According to DFT (r2SCAN), Zr6Ti4Sb7 (P-31m) has an electron velocity at the Fermi level of 2.22 10⁵ m/s.